Computed values

non-crystalline InGaZnO<sub>4</sub>, O atom (bonded to 1 In, 1 Ga and 1 Zn; 2.87 Å from the defect) at an O vacancy (charge 0; the missing O was bonded to 1 Ga and 2 Zn; nearest metals Ga at 1.5 Å, Zn at 1.5 Å, Zn at 2.2 Å, Ga at 3.2 Å and Ga at 3.6 Å)
functional: HSE06 on r²SCAN geometries
remark: such values missed their lab check; a learned potential made the glass
quadrupole coupling C_Q of ¹⁷O: 5.44 MHz